Calculated properties

Task: estimate the GGA-PBEsol result for the band of the bend of NH bonded to two Si (the highest in wavenumber of 3 such; one mode per cell) at the reacting site after the step N-H* + HfI4 → N-HfI3* + HI on β-Si₃N₄(0001) with NH₂ and NH coverages of 6.0 and 6.0 nm⁻² (1.5 nm² cell) (remark: not checked against measurements; the product may have lower forms; rough, from few k-points).
Answer: infrared intensity per cell, sum of the two in-plane polarizations 370 km/mol

Task: estimate the result of a mean-field microkinetic model on r2SCAN+rVV10//rev-vdW-DF2 (worse than guessing on published processes) for thermal atomic layer deposition of TiSi₂ on the Si-terminated C49-TiSi₂(021) surface, indexed with a < c < b, from Ti(N(CH₃)₂)4 followed by SiH₂I₂ (doses: 10 Pa for 2 s then 100 Pa for 10 s, with 5 s purges) (remark: this model missed its lab check; the model has no sink for the precursor's carbon, so any that stays limits growth; some by-products' volatility is assumed; no growth of TiSi2, with solid Si3N4 favoured; that may be false, as this functional puts deposition too far uphill).
Answer: net number of Si atoms deposited per unit area per cycle at 200 °C 0.00 atoms/nm², net number of Ti atoms deposited per unit area per cycle at 200 °C 0.00 atoms/nm², net number of Si atoms deposited per unit area per cycle at 400 °C 0.00 atoms/nm² and net number of Ti atoms deposited per unit area per cycle at 400 °C 0.00 atoms/nm²

Q: What does PW6B95-D3(BJ)//ωB97X-D3(BJ) give for the product complex of the gas-phase ligand exchange WH2Cp2 + BCl3 → WHCp2Cl + BHCl2 (singlet) (remark: not checked against measurements)?
A: The enthalpy change from the free reactants at 298 K is -50.2 kJ/mol.

Q: What does r²SCAN give for a Ga atom (bonded to 4 O at 1.81 to 1.86 Å) in amorphous Ga-Zn-O with Ga:Zn = 2:1 (defect-free, quenched sample 7) (remark: such values missed their lab check; a learned potential made the glass; the sign means little, as η is near 1)?
A: The ⁷¹Ga QCC (C_Q) is 10.5 MHz and the asymmetry η_Q of the quadrupole coupling tensor is 1.

Q: What does BEEF-vdW on rev-vdW-DF2 geometries give for an ordered monolayer of the sulfonic acid C8H18O3S (R-SO3H → RSO3* + ½ H2, R = octyl) on bare Ir(111) (3.93 molecules per nm², 1 per cell) (remark: not checked against measurements)?
A: The bare-substrate work function is 5.71 eV.

Q: What does r2SCAN+rVV10 give for a shorted capacitor of polar (Pca21) Hf0.5Zr0.5O2 (111) between Pt(111) electrodes (6 cation planes thick, ordered alloy, fcc Pt strained to fit the film, abrupt single-domain model, polarization counted from cubic fluorite, with Si in place of all the outermost cations at its top interface, polarized toward the top interface) (remark: the same calculation in HSE06 missed its lab check; an electrode reconstructed; rough, as the potential in the film isn't linear)?
A: The φ_Bn at the interface where P points from the electrode into the film is 2.22 eV, the electron barrier height for polarization directed toward the interface is 1.83 eV, the depth of the valence-band maximum below the electrode Fermi level (P away from the interface) is 2.31 eV and the hole injection barrier at the electrode to which the polarization points is 2.71 eV.

Q: What does PBEsol on HSE06 geometries give for Li on Al's site next to Mg on Al's site in wurtzite AlN (P63mc) (charge 0, spin 3/2, about Cs symmetry)?
A: The total spin-up minus spin-down population of the Al atoms is 0.05 electrons, the total spin-up minus spin-down population of the Li atoms is 0.09 electrons, the total spin-up minus spin-down population of the Mg atoms is 0.01 electrons and the total spin-up minus spin-down population of the N atoms is 2.84 electrons.

Q: What does optB88-vdW//rev-vdW-DF2 give for NH₂ on the (321) surface of molybdenum precovered with 6.3 bromine atoms per nm² (1.11 nm² cell) (remark: the same calculation in rev-vdW-DF2 missed its lab check on clean surfaces)?
A: The formation energy relative to NH₃(g) and H₂(g) is -1.20 eV and the ΔΔE_ads vs. clean surface (positive = weaker binding) is 0.55 eV.